r2SCAN gives Fe4PdTi in F-43m (fixed ZrFe4Pd cell) (remark: doubtful; without LO-TO splitting) a maximum zone-center phonon frequency (no LO-TO splitting) of 369 cm^-1.
PBEsol predicts that Mn2RhB2 in Cmmm (+4.5% shear strain between [010] and [001]) (remark: without LO-TO splitting) has a maximum zone-center phonon frequency (no LO-TO splitting) of 782 cm^-1.
HSE06 gives MgGaInSe2Te2 in C2 a computed bandgap energy of 1.95 eV.
r²SCAN+D3(BJ) predicts that MoS4V in Amm2 has an average volume per atom of 17.5 Å3/atom.
PBEsol gives TaWTi2C4 in R3m a lowest q = 0 optical phonon frequency ν_opt (minus sign if imaginary) of 92.49 cm^-1.
PET-OMat-S (machine-learned potential) predicts that CsRhSe2 in R-3m has a stiffness matrix element C44 of 21.89 GPa, a Hill-averaged Poisson ratio of 0.286, a longitudinal sound speed in the polycrystalline material of 3.615 km s⁻¹, a S-wave velocity of the polycrystalline material of 1.980 km s⁻¹ and a θD from the mean sound velocity of 221.6 K.
HSE06 predicts that Rb2BeO2 in Ibam has an average volume per atom of 17.6 Å3/atom.
evGW@r²SCAN gives ordered Sr0.5Ca0.5O in I4_1/amd a computed minimum direct band gap of 6.418 eV.